Compound	System	Method	Remark	Mean H-O ICOHP (added H bonded to 1 O) [eV]	Mean H-O bond order ICOBI (added H bonded to 1 O)
initially clean amorphous HfO2 after adsorption of 7.5 HBr/nm²	1.20 nm^2 surface supercell	r2SCAN+rVV10	a rebuilt layer, which a real surface needn't reach; from a provisional projection; one patch of a glass that a learned potential made	-8.81	0.71
hydroxylated bixbyite In2O3(111), with 3.4 bridging OH per nm², after adsorbing 1.1 HF per nm²	1.78 nm² cell	r2SCAN+rVV10	a rebuilt layer, which a real surface needn't reach; from a provisional projection	-9.15	0.76
initially bare rutile TiO2(110) surface at HF coverage of 2.6 nm⁻²	1.15 nm^2 surface supercell	r2SCAN+rVV10	a rebuilt layer, which a real surface needn't reach; from a provisional projection; sensitive to the slab's thickness	-9.25	0.76
originally pristine α-quartz SiO2(0001) siloxane surface that has adsorbed 2.8 HBr per square nanometer	1.44 nm^2 surface supercell	r2SCAN+rVV10	a rebuilt layer, which a real surface needn't reach; from a provisional projection	-9.52	0.73